Computed values

## rhombohedral KLaS2(0001) with a MAX-phase Ti2GaN(0001) overlayer, coincidence cell 2
r²SCAN+rVV10 with HSE06 band edges results
remark: this method failed a lab check: a barrier's change between two metals on one substrate
n-type barrier height: 3.10 eV
p-type barrier height: 0.349 eV

## orthorhombic BiInO3(010) with an orthorhombic FeB(110) overlayer
r²SCAN+rVV10 with HSE06 band edges results
remark: this method failed a lab check: a barrier's change between two metals on one substrate
n-type barrier height: 1.03 eV
p-type barrier height: 2.81 eV

## MoSeS/SnS bilayer
r²SCAN+rVV10 results
interlayer binding energy: 19.8 meV/Å²
d_int: 3.28 Å
interface dipole: 0.216 eV

## Ti3SiC2 on GaAs(001)
r2SCAN results
interfacial energy γ: -0.632 J/m^2

## orthorhombic Cu2SnTe3(010)/rhombohedral InGaZnO4(11-20)
r²SCAN+rVV10 results
remark: this method failed a lab check: work of separation
W_sep: 0.441 J/m^2

## trigonal HfS2(0001)/cubic Si(110)
r²SCAN+rVV10 results
W_sep: 0.371 J/m^2
minimum atom–atom distance between film and substrate: 2.27 Å
interface dipole: 0.491 eV

## CuAu(101)/PbO(001)
r²SCAN+rVV10 results
remark: this method failed a lab check: a work of adhesion's change between two substrates
W_sep: 0.670 J/m^2
work of adhesion (capped at twice the metal surface energy): 0.674 J/m^2
equilibrium wetting angle θeq: 121 degrees

## monoclinic ZrO2(110)/tetragonal Sr4P2O(101) heterojunction, coincidence cell 2
r²SCAN+rVV10 with HSE06 band edges results
valence-band edge of ZrO2 above that of Sr4P2O: -2.71 eV
conduction-band edge of ZrO2 above that of Sr4P2O: 0.587 eV

## Lu3Si on a-HfO2
r²SCAN with HSE06 band edges results
remark: a learned potential made the glass; doubtful
p-type barrier height: 4.55 eV

## Fddd RuAl2(001) on R-3c AlF3(0001)
r²SCAN+rVV10 results
W_sep: 0.968 J/m^2
minimum atom–atom distance between film and substrate: 1.85 Å
interface dipole: -2.74 eV

## Cmc21 Si2N2O(110) on R-3c Ga2O3(01-12)
r²SCAN+rVV10 with HSE06 band edges results
valence-band edge of Si2N2O above that of Ga2O3: 1.02 eV
conduction-band edge of Si2N2O above that of Ga2O3: 3.04 eV

## P-3m1 AgScSe2(0001) on F-43m GaAs(111)A, fit 2
r²SCAN+rVV10 with HSE06 band edges results
valence-band edge of AgScSe2 above that of GaAs: -0.629 eV
conduction-band edge of AgScSe2 above that of GaAs: -0.584 eV

## MoTeS/PdS2 bilayer
r²SCAN+rVV10 with HSE06 band edges results
conduction-band edge of MoTeS above that of PdS2: -0.691 eV

## cubic AlAs(110)/cubic Cu3TaSe4(110)
r²SCAN+rVV10 results
W_sep: 0.826 J/m^2
minimum atom–atom distance between film and substrate: 2.31 Å
interface dipole: 0.443 eV

## Fm-3m Ag(100) on Fm-3m SrSe(100)
r²SCAN+rVV10 results
minimum atom–atom distance between film and substrate: 2.83 Å
interface dipole: 1.30 eV

## P63mc CdS(11-20) on C2/c Ta2O5(111)
r²SCAN+rVV10 results
W_sep: 0.668 J/m^2
minimum atom–atom distance between film and substrate: 2.20 Å
interface dipole: -0.152 eV

## orthorhombic Sb2Se3(100) with an anti-ThCr2Si2-type Gd2BiO2(001) overlayer
r²SCAN+rVV10 with HSE06 band edges results
remark: this method failed a lab check: a barrier's change between two metals on one substrate; 4f levels left out
n-type barrier height: 1.15 eV
p-type barrier height: 0.194 eV

## cubic Ge(100)/tetragonal Ba2SnO4(001)
r²SCAN+rVV10 results
W_sep: 1.43 J/m^2
minimum atom–atom distance between film and substrate: 2.00 Å
interface dipole: 3.65 eV

## 2H-AgAlO2(10-10)/cubic SrZrO3(100) heterojunction, coincidence cell 2
r²SCAN+rVV10 with HSE06 band edges results
valence-band edge of AgAlO2 above that of SrZrO3: -0.478 eV
conduction-band edge of AgAlO2 above that of SrZrO3: -2.45 eV

## Fm-3m CdF2(111) on P63/mmc WSe2(0001)
r²SCAN+rVV10 results
W_sep: 0.341 J/m^2
minimum atom–atom distance between film and substrate: 2.90 Å
interface dipole: 0.309 eV

## tetragonal MgF2(110)/tetragonal InGaSb2(100) [zincblende (110)]
r²SCAN+rVV10 results
W_sep: 0.616 J/m^2
minimum atom–atom distance between film and substrate: 2.37 Å
interface dipole: 0.376 eV

## tetragonal Sr2ZnN2(110) with a rutile RuO2(101) overlayer
r²SCAN+rVV10 with HSE06 band edges results
remark: this method failed a lab check: a barrier's change between two metals on one substrate
n-type barrier height: 1.04 eV
p-type barrier height: 0.583 eV

## C15 NdMg2(110)/orthorhombic Co2Si(001)
r²SCAN+rVV10 results
W_sep: 3.19 J/m^2
minimum atom–atom distance between film and substrate: 2.47 Å
CPD: -1.51 eV

## P63/mmc Ti2AlN(0001) on P31c Si3N4(10-10)
r²SCAN+rVV10 results
minimum atom–atom distance between film and substrate: 2.04 Å
interface dipole: -0.836 eV

## amorphous Be0.9Y0.1O1.05 on 4H-SiC
r²SCAN with hybrid band edges results
remark: a learned potential made the glass
valence band offset (barrier for holes from 4H-SiC into Be0.9Y0.1O1.05): 2.71 eV

## Pt(001) on AlF3(11−20) (rhombohedral trifluoride structure)
r²SCAN+rVV10 with HSE06 band edges results
n-type barrier height: 2.60 eV

## Fm-3m BaS(100) on P-421m BaS3(001)
r²SCAN+rVV10 results
W_sep: 0.291 J/m^2
minimum atom–atom distance between film and substrate: 3.24 Å
interface dipole: -0.423 eV

## cubic MgAu(110)/tetragonal Sn(100)
r²SCAN+rVV10 results
W_sep: 1.31 J/m^2
minimum atom–atom distance between film and substrate: 2.76 Å
CPD: -0.0291 eV

## rhombohedral ZnPtF6(01-12)/hexagonal WS2(0001)
r²SCAN+rVV10 results
W_sep: 0.225 J/m^2
minimum atom–atom distance between film and substrate: 2.80 Å
interface dipole: 1.16 eV

## InAlN (In content 6.25%)/AlGaN (Al content 62.5%) heterojunction, coherently strained to (0001)-oriented GaN
HSE06+SOC results
remark: this method failed a lab check: barrier for holes
valence-band edge of In0.0625Al0.9375N above that of Al0.625Ga0.375N: -0.168 eV

## SrPt2Al2 (I4/mmm)
r2SCAN results
magnetization M: 0.0 μB per atom

## CdZnO (Cd content 12.5%)/ZnO heterojunction, coherently strained to (0001)-oriented Cd0.1875Zn0.8125O
HSE06+SOC results
remark: this method failed a lab check: barrier for holes
valence-band edge of Cd0.125Zn0.875O above that of ZnO: 0.0726 eV